According to HSE, calcium on the barium site (site 3 of 3) in γ-Ta2Ba4O9 in No. 176 (1/8 substitution) has a computed largest spacing between adjacent energy levels near the Fermi level of 5.527 eV and a computed E_LUMO − E_HOMO of 5.527 eV.
At the HISS level, the (11-20) trigonal Cu2SrSe2 surface in No. 164 (thickness t = 6.2 Å) shows an electron affinity (EA) of 2.31 eV.
According to r²SCAN+rVV10, phosphorus on the oxygen site (site 3 of 4) in monoclinic VBa2O4 in No. 14 (1/16 substitution) has a net spin magnetic moment per cell of 3 μB and a maximum site-projected spin moment of 0.741 μB.
According to GGA-PBEsol, the (10-10) rhombohedral Sn3CdSe4 surface in No. 166 (thickness t = 4.8 Å) (remark: doubtful: the cells may differ in a second way, such as a distortion that only some of them made, so their differences needn't come from the stated change) has an electron affinity (EA) of 4.05 eV.
At the HSE level, the (110) tetragonal Cu4Ag surface in No. 123 (thickness t = 7.6 Å) (remark: doubtful: it includes the strain energy of another functional's geometry) shows an E_surf of 1.19 J m-2.
At the EV93 level, Ca2NiN2 in I4/mmm shows a maximum site-projected spin moment of 1.026 μB.
According to GGA-PBEsol, zinc on the aluminum site (next to 2 Al, 3 Mg and 6 Zr) in hexagonal AlZrMg in No. 189 (1/9 substitution) has a density of states within about 0.4 eV of the Fermi energy of 0.587 states/eV per atom.
At the HSE06+D3(BJ) level, a neutral Te vacancy in Mg2Al2Se3Te2 in P-3m1 (63-atom cell, from the pure elements) (remark: doubtful: it includes the strain energy of another functional's geometry) shows a defect formation enthalpy ΔHf of 3.58 eV.
According to r²SCAN, orthorhombic ordered Sn0.75Ge0.25O2 in No. 21 has a lattice constant a of 5.549 Å, a cell length b of 9.908 Å and a unit-cell edge length c of 5.562 Å.
According to GGA-PBEsol, RuCo4AlSi4 in Amm2 has an average distance from Si to its 8 nearest neighbors of 2.424 Å.
According to r²SCAN, a neutral phosphorus monovacancy (site 2 of 2) in rhombohedral Al7P2As3Sb2 in No. 160 (56 atoms per supercell, pure elements as reference) has a defect formation enthalpy ΔHf of 3.94 eV.
According to v2-sregTM, the (11-20) surface of Y5N in R-3m (5.2 Å film) has a density of states within about 0.2 eV of the Fermi energy of 1.802 states/eV per atom.
At the HSE level, the (010) surface of In3Ga2As4Sb in Cm (6.4 Å film) shows an ionization potential (IP) of 5.28 eV.
According to DFT-LDA, hexagonal SnZrHf in No. 189 (remark: doubtful: it includes the strain energy of another functional's geometry) has a formation energy of -0.47 eV/atom.
According to HLE17, iron on the tellurium site (6-fold site) in rhombohedral Te4O9 in No. 148 (1/8 substitution) has a net spin magnetic moment per cell of 4 μB and a maximum site-projected spin moment of 2.760 μB.
At the optB86b-vdW level, orthorhombic VMoTa2S8 in No. 25 shows a density of states within about 0.4 eV of the Fermi energy of 0.496 states/eV per atom, a spin polarization near EF of -7.29 % and a maximum site-projected spin moment of 0.932 μB.
At the HSE level, tellurium on the copper site in rhombohedral CuLaO3 (1/8 substitution) shows a density of states within about 0.4 eV of the Fermi energy of 0.108 states/eV per atom.
At the DFT-LDA level, orthorhombic Ga3InAs2Sb2 in No. 35 shows a computed E_LUMO − E_HOMO of 0.000 eV.
At the GGA-PBEsol level, orthorhombic Ni4La4Ge2AsP in No. 44 shows a formation energy of -0.94 eV/atom.
At the SOGGA level, a (010) slab of GaCuAu4 (~11 Å thick ({001} of the parent tetragonal lattice), outermost Au replaced by Pt) shows an E_vac − EF of 5.54 eV.
At the PET-MAD-S 1.6 (machine-learned potential) level, the (001) surface of Tl2HgBr4 in C2/m (7.7 Å film) shows an E_surf of 0.08 J m-2.
At the HSE level, the (010) monoclinic Rb2HOBr surface in No. 11 (thickness t = 6.6 Å) shows an electron affinity (EA) of 1.21 eV.
According to optB88-vdW, tetragonal Al4CuMo in No. 123 has a density of states within about 0.4 eV of the Fermi energy of 0.516 states/eV per atom.
According to HSE06+D3, a free-standing 2D crystal of monoclinic TlLiCl4 in No. 12 (1 monolayer) has a computed smallest direct gap of 3.678 eV.